First-principles data

monoclinic Cs2K3NpO6 [C2/m] by r²SCAN => nearest-neighbour bond length d(Np–O) 2.02 Å, nearest-neighbour bond length d(K–O) 2.64 Å, nearest-neighbour bond length d(Cs–O) 2.97 Å
hexagonal Ba4SrIn5Sn [P-6m2] by r²SCAN => NN In–In separation 2.98 Å, nearest-neighbour bond length d(Sr–In) 3.39 Å, nearest-neighbour bond length d(Sr–Sn) 3.63 Å, nearest-neighbour bond length d(Ba–In) 3.64 Å
orthorhombic Zr2Se3S [Pmn2_1] by r2SCAN+rVV10 => nearest-neighbour bond length d(Zr–S) 2.56 Å, nearest-neighbour bond length d(Zr–Se) 2.68 Å
orthorhombic Ba2YbInSe5 [Cmc2_1] by r2SCAN+rVV10 => nearest-neighbour bond length d(In–Se) 2.52 Å, nearest-neighbour bond length d(Yb–Se) 2.76 Å, nearest-neighbour bond length d(Ba–Se) 3.25 Å
triclinic C6H5AsN2S2 [P-1] by r2SCAN+rVV10 => nearest-neighbour bond length d(C–H) 1.08 Å, NN C–C separation 1.39 Å, nearest-neighbour bond length d(N–S) 1.55 Å, nearest-neighbour bond length d(As–N) 1.87 Å
rhombohedral Rb2MoCl6 [R-3m] by r2SCAN+U+rVV10 => nearest-neighbour bond length d(Mo–Cl) 2.40 Å, nearest-neighbour bond length d(Rb–Cl) 3.50 Å
cubic HfCu4Zn [F-43m] by r²SCAN => NN Cu–Cu separation 2.41 Å, nearest-neighbour bond length d(Cu–Zn) 2.84 Å, nearest-neighbour bond length d(Hf–Cu) 2.84 Å
CsK2In3F12 [R-3m] by r²SCAN => nearest-neighbour bond length d(In–F) 2.01 Å, nearest-neighbour bond length d(K–F) 2.55 Å, nearest-neighbour bond length d(Cs–F) 3.00 Å
monoclinic C7H17NaO10 [P2_1] by r2SCAN+rVV10 => nearest-neighbour bond length d(H–O) 0.97 Å, nearest-neighbour bond length d(H–C) 1.09 Å, nearest-neighbour bond length d(C–O) 1.24 Å, nearest-neighbour bond length d(Na–O) 2.28 Å
Cs2Li2VTe4 [C222] by r2SCAN+rVV10 => nearest-neighbour bond length d(V–Te) 2.57 Å, nearest-neighbour bond length d(Li–Te) 2.75 Å, nearest-neighbour bond length d(Cs–Te) 3.86 Å
tetragonal CaMnRh [P4/nmm] by r²SCAN => nearest-neighbour bond length d(Mn–Rh) 2.57 Å, nearest-neighbour bond length d(Ca–Rh) 3.06 Å
orthorhombic Er2Ni3B6 [Cmmm] by r²SCAN => NN B–B separation 1.73 Å, nearest-neighbour bond length d(Ni–B) 2.11 Å, nearest-neighbour bond length d(Er–B) 2.71 Å
tetragonal TaVW4Mo2 [P-4m2] by r²SCAN => nearest-neighbour bond length d(V–Mo) 2.72 Å, nearest-neighbour bond length d(V–W) 2.72 Å, nearest-neighbour bond length d(W–Mo) 2.72 Å, NN W–W separation 2.72 Å, nearest-neighbour bond length d(Ta–Mo) 2.75 Å
Ca2NbMoO6 [P21/c] by r2SCAN+U => nearest-neighbour bond length d(Nb–O) 1.99 Å, nearest-neighbour bond length d(Mo–O) 2.11 Å, nearest-neighbour bond length d(Ca–O) 2.33 Å
tetragonal Ni15ZnGe4 [P4/mmm] by r²SCAN => nearest-neighbour bond length d(Ni–Ge) 2.47 Å, NN Ni–Ni separation 2.48 Å, nearest-neighbour bond length d(Ni–Zn) 2.50 Å
tetragonal MgCuZn [P-4m2] by r²SCAN => NN Cu–Cu separation 2.48 Å, nearest-neighbour bond length d(Cu–Zn) 2.49 Å, nearest-neighbour bond length d(Mg–Cu) 2.82 Å, nearest-neighbour bond length d(Mg–Zn) 2.90 Å
cubic RhPtSb [F-43m] by r²SCAN => nearest-neighbour bond length d(Pt–Sb) 2.63 Å, nearest-neighbour bond length d(Rh–Sb) 2.63 Å
rhombohedral Rb2MnU3O12 [R-3m] by r2SCAN+U => nearest-neighbour bond length d(Mn–O) 1.89 Å, nearest-neighbour bond length d(U–O) 1.99 Å, nearest-neighbour bond length d(Rb–O) 3.29 Å
Rb2NaCaBr5 [Cmc21] by r2SCAN+rVV10 => nearest-neighbour bond length d(Na–Br) 2.72 Å, nearest-neighbour bond length d(Ca–Br) 2.86 Å, nearest-neighbour bond length d(Rb–Br) 3.30 Å
monoclinic Ta2V3C4 [C2/m] by r²SCAN => nearest-neighbour bond length d(V–C) 1.97 Å, nearest-neighbour bond length d(Ta–C) 2.10 Å
monoclinic SrPbSn2Se4 [P2/m] by r2SCAN+rVV10 => nearest-neighbour bond length d(Sn–Se) 3.02 Å, nearest-neighbour bond length d(Sr–Se) 3.08 Å, nearest-neighbour bond length d(Pb–Se) 3.09 Å
Ag2Cu2AsO6 [C2/m] by r2SCAN+U => nearest-neighbour bond length d(As–O) 1.85 Å, nearest-neighbour bond length d(Cu–O) 1.98 Å, nearest-neighbour bond length d(Ag–O) 2.14 Å
Zr5In4 [P63/mcm] by r²SCAN => nearest-neighbour bond length d(Zr–In) 2.94 Å, NN Zr–Zr separation 3.00 Å
monoclinic SrPtAs2 [P2/m] by r²SCAN => nearest-neighbour bond length d(Pt–As) 2.50 Å, nearest-neighbour bond length d(Sr–As) 3.09 Å